Simulation summary

Mg at the coincidence interface of Cu(111) with Ta-terminated trigonal Ta2N(0001), most stable site, one solute atom per 0.72 nm², matched at 13:9 surface cells, rotated by 13.9°, Ta2N strained by -1.2% and -1.2% | r²SCAN (remark: an idealized interface, with no sites tried inside the Ta2N) | shortest Mg-Cu distance from the solute: 2.58 Å | Q_Bader(Mg solute): 1.59 e | V_Voronoi of the Mg solute: 12.6 Å^3
C2WY in No. 62, r2SCAN structure, axes b < a < c | r²SCAN | Sharvin conductance per unit area through the (111) plane: 0.372 ×10¹⁵ S/m²
gaseous cod, 10 Pa in 100 Pa of N2, cod: 1,5-cyclooctadiene | unimolecular rate theory on ωB97M-V//PBE0-D3(BJ) (remark: this method missed its lab check on main-group rates; faster routes may be missing) | log₁₀ of the overall single-step unimolecular decomposition rate (s⁻¹) at 100 °C: -27.3 | log₁₀ of the overall single-step unimolecular decomposition rate (s⁻¹) at 200 °C: -18.8 | log₁₀ of the overall single-step unimolecular decomposition rate (s⁻¹) at 300 °C: -13.2 | log₁₀ of the overall single-step unimolecular decomposition rate (s⁻¹) at 400 °C: -9.2 | thermal decomposition temperature, defined by k = 0.01 s⁻¹ for total one-step unimolecular decomposition: 675 °C
surface-hydroxylated (0001) α-Al2O3 (areal density of bridging OH = 15.3 nm⁻²), B atom (bonded to 3 H, and to O of the surface) of intact adsorbed BH3, coverage 0.73 per nm² | PBEsol ΔSCF on r2SCAN+rVV10 geometries (remark: not checked against measurements) | B 1s core-level shift with respect to B bound to 3 H atoms in gaseous BH3: -4.73 eV
bare TiN(100) surface, reaction Ru(EtCp)2 → C14H17Ru* + H* (by C-H scission, on the surface's metal atoms; Ru(EtCp)2 = bis(ethylcyclopentadienyl)ruthenium) at a full inhibitor layer of trimethoxy(phenyl)silane (bound by SiPh(OMe)3 → SiC8H11O2* + CH3O*; 1.1 per nm²), less one molecule per cell,, 1.78 nm² cell, gas at 10 Pa | transition-state theory on r2SCAN+rVV10 (remark: not checked against measurements; from a constrained structure, not a true saddle; other bonds change too; with estimated vibrations) | Arrhenius activation energy of the surface reaction starting from the adsorbed state at 250 °C: 0.91 eV | log10(A / s⁻¹) for the reaction from the adsorbed state at 250 °C: 13.5 | log10 of the first-order rate constant for reaction of the adsorbed species, in s⁻¹, at 250 °C: 4.7 | base-10 logarithm of the reverse rate coefficient in s⁻¹ at 250 °C: 11.6 | log10 of the reaction probability per impingement at T = 250 °C: -2.5
indium gallium zinc oxide (InGaZnO4) in No. 10, Re at the Ga position, with its cations ordered, in its lowest form at each charge | r²SCAN (remark: not checked against measurements) | (+3/+2) defect level above the top of the valence band: 0.43 eV | linear pressure coefficient of ε(+3/+2) − E_VBM: -31 meV/GPa | pressure coefficient of EC − ε(+3/+2): 51 meV/GPa
the reaction Al(CH3CH(CH2)CH3)2(N(CH3)2)* → Al(CH3CH(CH2)CH3)2* + N(CH3)2* on Al/Sc-terminated Al3Sc(111) | rev-vdW-DF2 (remark: this method puts whole depositions too far uphill) | reaction energy for separately adsorbed reactants and products: 0.15 eV
hafnium(IV) silicate (HfSiO4) in No. 141, Zn at the Hf position | DD-RSH-CAM | (0/−2) defect level above the top of the valence band: 2.31 eV | (0/−2) defect level below the bottom of the conduction band: 6.55 eV
Al3Ru2 in No. 139, antisite mixing between the sublattices, long-range order parameter 0.90, where 1 is ordered and 0 random, atoms at rest, averaged over directions | r2SCAN + Kubo-Greenwood on PBEsol geometries (remark: not checked against measurements; run without spin, though such a defect may be magnetic) | residual resistivity ρ0: 208 μΩ·cm
beta-trisilicon tetranitride, O at the N position complexed with C at the Si position, charge +1, Cs symmetry, local vibrational mode: the 3rd highest of 3, in a phonon gap | r²SCAN (remark: its lab check passed, but had no case like this; may lie within the host's longitudinal optical band) | harmonic vibrational frequency: 758 cm^-1 | harmonic wavenumber ν̃ with the defect's carbon-12 atom replaced by carbon-13: 755 cm^-1 | ω_harm (¹⁶O→¹⁸O at defect O): 755 cm^-1
reaction of adsorbed Si3H8 with adsorbed Br to form adsorbed SiH3SiH2SiH2 and adsorbed HBr on the Si-terminated (110) facet of Mo3Si | harmonic transition-state theory on rev-vdW-DF2 (remark: this method missed its lab check on barriers; an adsorbate has partly split) | common logarithm of the rate constant of the back reaction in s⁻¹ per site, at 300 °C and unit coverages: 10.8
single gas-phase pair of neutral Co and Tc atoms, lowest electronic state found | scalar-relativistic r2SCAN | E_HOMO at R = 0.6 Å: -4.61 eV | E_HOMO at R = 0.7 Å: -4.31 eV | E_HOMO at R = 0.8 Å: -4.37 eV | E_HOMO at R = 0.9 Å: -4.46 eV | E_HOMO at R = 1 Å: -3.64 eV | E_HOMO at R = 1.1 Å: -3.57 eV
perovskite CaTiO3, (001) film at -3% biaxial strain, space group Pm | r2SCAN+rVV10 (remark: not checked against measurements) | VBM O fraction: 0.94 | VBM Ti fraction: 0.05 | Ti weight at the conduction band minimum (CBM): 0.94
N on C's site with added H near the interface of SiO2 on 4H-SiC(11-20), 2.4 Å into the 4H-SiC from interface 1 | HISS (remark: one site in one model; a metastable level in HSE06; the passivant doesn't stay bonded at the defect; its depth differs with its charge; the same calculation in HSE06 missed its lab check) | ε(+2/+1) − E_VBM, 4H-SiC: 0.88 eV
amorphous In-Ga-Zn-O (In:Ga:Zn = 1:4:1), O atom (bonded to 2 In and 1 Ga; 2.78 Å from the defect) at interstitial H (charge -1; as H on metal; nearest metals In at 1.9 Å, In at 2.0 Å, Zn at 2.8 Å, In at 2.9 Å and Ga at 3.2 Å) | HSE06 on r2SCAN geometries (remark: such values missed their lab check; a learned potential made the glass; usually not the lowest form at this charge) | C_Q(¹⁷O): 5.22 MHz
W substituting for In, with H added, near the a-Al2O3/a-In3GaZn2O8 interface, 0.3 Å into the amorphous In3GaZn2O8 from interface 1 | HSE06 (remark: one site in one model) | net spin magnetic moment in charge state +3: 1 Bohr magnetons | peak single-atom spin from Hirshfeld population analysis, on W, in the +3 charge state: 0.78 Bohr magnetons
Si–N bond-breaking reaction between HF2⁻ and a cluster mimicking silicon nitride (Si(NHSiH3)F2-NHSiH3) under aqueous conditions, 3 further explicit waters, etchant at 1 mol/L, associative path | r2SCAN-D4/SMD//B3LYP-D4 (remark: this method missed its lab check) | free energy of the pre-reaction complex with respect to the isolated reactants at 25 °C: 20.7 kJ mol⁻¹ | relative Gibbs energy of TS1 (Si-F formation, 25 °C, separated reactants taken as zero): 26.2 kJ mol⁻¹ | free-energy difference at 25 °C (first intermediate, an adduct, minus separated reactants): -10.9 kJ mol⁻¹ | free energy at 25 °C of the second activated complex (2 hydrogen transfers) relative to the sum of the individual reactant free energies: 0.4 kJ mol⁻¹ | Gibbs free energy of the second intermediate (adduct) relative to the separated reactants at 25 °C: -0.8 kJ mol⁻¹ | TS3 free energy referenced to the free reactants (Si-F bond making, 25 °C): 13.5 kJ mol⁻¹
ClF3 adsorbed on chlorinated rutile TiO2(110), with 2.6 terminal Cl and 2.6 bridging Cl per nm², coverage 0.87 per nm², intact | r2SCAN+rVV10 (remark: not checked against measurements; depends on the slab's thickness; at best metastable, as a reacted form is lower in r2SCAN+rVV10) | binding energy to the surface (negative if bound): -1.15 eV
mixed-dimer (2×4) reconstruction of clean InP(001), neutral Zn atom on In's site, 2.77 nm² cell | HSE06-D3(BJ)//r2SCAN+rVV10 (remark: r2SCAN+rVV10 missed its lab check; includes a rearrangement of the surface) | segregation energy from the sixth atomic layer to the second atomic layer (a fourfold site next to one cation) (negative if favourable): -0.04 eV
hydroxylated α-cristobalite SiO2(101) with 4.9 single silanols per nm², reaction O-Zr(C5H5)(NMe2)2* + NH3 → O-Zr(C5H5)(NH2)(NMe2)* + HNMe2 (co-reactant's ligand exchange; following O-H* + ZrCp(NMe2)3 → O-Zr(C5H5)(NMe2)2* + HNMe2; the grafted Zr is bonded to one O of the surface), 1.63 nm² cell | transition-state theory on r2SCAN+rVV10 (remark: this method missed its lab check on barriers; a barrierless path may exist; a higher saddle may lie on the way; a lower path may exist; other bonds change too; the products lie above the transition state) | decadic logarithm of the rate per available site in 1/s, from the gas phase over the barrier, at 1 Torr and 100 °C: 2.5 | decadic logarithm of the rate per available site in 1/s, from the gas phase over the barrier, at 1 Torr and 200 °C: 2.2 | decadic logarithm of the rate per available site in 1/s, from the gas phase over the barrier, at 1 Torr and 300 °C: 2.0 | decadic logarithm of the rate per available site in 1/s, from the gas phase over the barrier, at 1 Torr and 400 °C: 1.8
a-HfO2 (6.7 OH/nm²), reaction O-H* + HfCl4 → O-HfCl3* + HCl, 1.19 nm² cell, gas at 10 Pa | transition-state theory on optB88-vdW//r2SCAN+rVV10 (remark: r2SCAN+rVV10 missed its lab check on sticking probabilities; one patch of a glass that a learned potential made) | log10(net TOF / s⁻¹) at 150 °C, without competing reactions: 0.7 | log10(net TOF / s⁻¹) at 250 °C, without competing reactions: 2.9 | log10(net TOF / s⁻¹) at 350 °C, without competing reactions: 3.9 | log10(net TOF / s⁻¹) at 450 °C, without competing reactions: 4.0
gas-phase ion-pair dissociation e⁻ + TeF4 → TeF3⁺ + F⁻ + e⁻ | PBE0-D3(BJ)//ωB97X-D3(BJ) (remark: not checked against measurements) | thermodynamic energy threshold E_thr at 0 K: 9.53 eV
a free-standing (001) film of 6 cation layers cut from polar orthorhombic (Pca21) Hf0.5Zr0.5O2, polar axis c, Hf and Zr in alternate planes, at +3% biaxial strain, with 1 × (OH⁻ added on the positive face and H⁺ added on the negative face) per 28 Å² cell | r2SCAN on r2SCAN+rVV10 geometries (remark: not checked against measurements; sensitive to the arrangement of H) | ΔE_vac (P+ surface minus P− surface): 0.70 eV
bare tetragonal SrTiO3(001), SrO-ended, etch step CF4(g) → CF3 (on 1 O and 1 Sr) + F (on 4 Sr and 1 Ti) (CF4 breaking its C-F bond), 1.21 nm² cell | transition-state theory on r2SCAN+rVV10 (remark: not checked against measurements) | log10 of the rate in s⁻¹ at which a free site reacts over the barrier with the gas at 1 Torr, 25 °C: -18.4 | log10 of the rate in s⁻¹ at which a free site reacts over the barrier with the gas at 1 Torr, 250 °C: -9.5 | log10 of the rate in s⁻¹ at which a free site reacts over the barrier with the gas at 1 Torr, 600 °C: -4.5 | lg(k/s⁻¹) at 25 °C, reactant already adsorbed: -12.6 | lg(k/s⁻¹) at 250 °C, reactant already adsorbed: -2.0 | lg(k/s⁻¹) at 600 °C, reactant already adsorbed: 3.7